Calculated properties

Q: What does rev-vdW-DF2 give for TiNbSi2As2 (#99)?
A: The ΔEf is -0.61 eV/atom.

Q: What does DFT-PBEsol give for SrZrCu2 (#123)?
A: The ΔEf is 0.01 eV/atom.

Q: What does PET-MAD-S 1.6 (machine-learned potential) give for Pd9MgZn2 (#164)?
A: The ΔEf is -0.39 eV/atom.

Task: estimate the DFT-r2SCAN result for SnGe3Pb8 (#156).
Answer: ΔEf 0.21 eV/atom

Task: estimate the LAK result for TaGeSe2 (#187).
Answer: ΔEf -0.39 eV/atom

Task: estimate the DFT (LDA) result for In2BiSbTe4 (#10).
Answer: ΔEf -0.21 eV/atom

Task: estimate the PET-MAD-S 1.6 (machine-learned potential) result for Li3LuAs2 (#164).
Answer: ΔEf -1.12 eV/atom

Q: What does rev-vdW-DF2 give for PdSiS3 (#12) (remark: doubtful: it includes the strain energy of another functional's geometry)?
A: The ΔEf is -0.62 eV/atom.

Task: estimate the MACE-MPA-0 (machine-learned potential) result for Ni8SnGe (#12).
Answer: ΔEf 0.02 eV/atom

Task: estimate the DFT (LDA) result for NbRuAs (#216).
Answer: ΔEf -0.49 eV/atom

Task: estimate the TPSS result for CdHgSe2 (#122) (remark: doubtful: it includes the strain energy of another functional's geometry).
Answer: ΔEf -0.38 eV/atom

Q: What does DFT-PBEsol give for InAlPSb (#11)?
A: The ΔEf is -0.11 eV/atom.

Q: What does optPBE-vdW give for Mg4STe3 (#160)?
A: The ΔEf is -1.06 eV/atom.

Task: estimate the DFT-r2SCAN result for Mg4ZnS5 (#119).
Answer: ΔEf -1.52 eV/atom

Q: What does MS-PBEl give for YSc2N (#166)?
A: The ΔEf is -0.82 eV/atom.

Task: estimate the r²SCAN+SOC result for TiNbPt6 (#123).
Answer: ΔEf -0.72 eV/atom